Calculated properties

hexagonal Mn<sub>3</sub>Sn (P6<sub>3</sub>/mmc, No. 194), (10-10) facet, 9.3 Å thin film by HSE -> DOS within ~0.2 eV of E<sub>F</sub> 0.449 states/eV per atom, degree of spin polarisation around E<sub>F</sub> -29.63 %, largest atomic spin magnetic moment 3.860 μB
tetragonal Pd<sub>2</sub>CuIn (I4/mmm, No. 139), (100) facet, 8.1 Å thin film by vdW-DF3-opt1 -> DOS within ~0.2 eV of E<sub>F</sub> 0.423 states/eV per atom
tetragonal Pd<sub>4</sub>As (P-42<sub>1</sub>c, No. 114), (001) facet, 8.5 Å thin film by HSEsol -> DOS within ~0.2 eV of E<sub>F</sub> 0.398 states/eV per atom
rhombohedral HgSnBi<sub>2</sub> (R-3m, No. 166), (11-20) facet, 8.8 Å thin film by r²SCAN -> DOS within ~0.2 eV of E<sub>F</sub> 0.591 states/eV per atom
cubic ScPtNiSn (F-43m, No. 216) by SOGGA -> DOS within ~0.2 eV of E<sub>F</sub> 0.585 states/eV per atom, average v<sub>F</sub> 4.605 10⁵ m/s
tetragonal MnRh<sub>5</sub>Cu<sub>2</sub> (I4/mmm, No. 139), (100) facet, 3.8 Å thin film by r²SCAN -> DOS within ~0.2 eV of E<sub>F</sub> 1.058 states/eV per atom, degree of spin polarisation around E<sub>F</sub> -35.99 %, largest atomic spin magnetic moment 4.300 μB
rhombohedral Ca<sub>3</sub>La<sub>2</sub> (R-3m, No. 166) by HSE -> DOS within ~0.2 eV of E<sub>F</sub> 0.928 states/eV per atom
tetragonal TiCuGeSi (P4/nmm, No. 129), (100) facet, 3.6 Å thin film by GGA-PBEsol -> DOS within ~0.2 eV of E<sub>F</sub> 0.472 states/eV per atom
SrRh2Bi2 (P21/m), (010) surface, 9.5 Å film by WC -> DOS within ~0.2 eV of E<sub>F</sub> 0.747 states/eV per atom
tetragonal CeTeCl (P4/nmm, No. 129) by GGA-PBEsol -> DOS within ~0.2 eV of E<sub>F</sub> 2.866 states/eV per atom, degree of spin polarisation around E<sub>F</sub> 98.52 %, largest atomic spin magnetic moment 0.952 μB
Pd4Ni, (001) film, about 9 Å thick ({100} on the underlying cubic axes), with Au for the outermost Pd by SCAN+rVV10 -> DOS within ~0.2 eV of E<sub>F</sub> 0.604 states/eV per atom, degree of spin polarisation around E<sub>F</sub> -51.36 %, largest atomic spin magnetic moment 1.084 μB
tetragonal Ba<sub>2</sub>CoN<sub>2</sub> (I4/mmm, No. 139), (001) facet, 6.3 Å thin film by GGA-PBEsol -> DOS within ~0.2 eV of E<sub>F</sub> 0.458 states/eV per atom, degree of spin polarisation around E<sub>F</sub> 88.22 %, largest atomic spin magnetic moment 0.812 μB, MAE (positive for easy axis) -0.013 meV per atom, magnetocrystalline anisotropy constant times film thickness, K·t (positive for an easy axis) -0.063 mJ/m², orbital magnetic moment of the most magnetic element -0.002 μB
rhombohedral Zr<sub>2</sub>InN (R-3m, No. 166), (11-20) facet, 9.8 Å thin film by r2SCAN+SOC -> DOS within ~0.2 eV of E<sub>F</sub> 0.425 states/eV per atom
tetragonal Y<sub>5</sub>InTe<sub>4</sub> (I4/m, No. 87), (001) facet, 9.1 Å thin film by HISS -> DOS within ~0.2 eV of E<sub>F</sub> 0.309 states/eV per atom
PtIn2 (Fm-3m), (311) surface, 5.8 Å film by r²SCAN -> DOS within ~0.2 eV of E<sub>F</sub> 0.618 states/eV per atom
tetragonal FeCo<sub>3</sub>Ga<sub>2</sub> (P4/mmm, No. 123), (101) facet, 5.4 Å thin film by HSE -> DOS within ~0.2 eV of E<sub>F</sub> 0.224 states/eV per atom, degree of spin polarisation around E<sub>F</sub> 40.15 %, largest atomic spin magnetic moment 3.288 μB
ordered Ba<sub>0.5</sub>Sr<sub>0.5</sub>, (10-10)-oriented film, approximately 11 Å thick, with Cs on the outermost Ba sites by rMS-RPBEl -> DOS within ~0.2 eV of E<sub>F</sub> 1.672 states/eV per atom
tetragonal Sc<sub>5</sub>Bi<sub>4</sub>Se (I4/mmm, No. 139), (110) facet, 11.7 Å thin film by optPBE-vdW -> DOS within ~0.2 eV of E<sub>F</sub> 0.313 states/eV per atom
tetragonal YCu<sub>4</sub>Zn<sub>2</sub> (I4/mmm, No. 139), (101) facet, 7.8 Å thin film by HISS -> DOS within ~0.2 eV of E<sub>F</sub> 0.451 states/eV per atom
rhombohedral ordered Mg<sub>0.5</sub>Zn<sub>0.5</sub>HfPt<sub>2</sub> (R-3m, No. 166), (10-10) facet, 3.9 Å thin film by HISS -> DOS within ~0.2 eV of E<sub>F</sub> 0.341 states/eV per atom
Co<sub>5</sub>NiGa<sub>6</sub>, (010)-oriented film, slab thickness ca. 12 Å, Miller indices {110} in the underlying cubic lattice, Ru substitution at the outermost Co positions by GGA-PBEsol -> DOS within ~0.2 eV of E<sub>F</sub> 0.598 states/eV per atom
tetragonal Mg<sub>3</sub>Pd<sub>2</sub>In (P4/mmm, No. 123) by HISS -> DOS within ~0.2 eV of E<sub>F</sub> 0.288 states/eV per atom
monoclinic Ta<sub>4</sub>CS<sub>5</sub> (C2/m, No. 12), (100) facet, 7.3 Å thin film by r²SCAN -> DOS within ~0.2 eV of E<sub>F</sub> 0.279 states/eV per atom
monoclinic In<sub>3</sub>Se<sub>4</sub> (C2/m, No. 12), (010) facet, 9.9 Å thin film by GGA-PBEsol (remark: doubtful: a missing or small moment may come from starting with too little spin, or none) -> DOS within ~0.2 eV of E<sub>F</sub> 0.111 states/eV per atom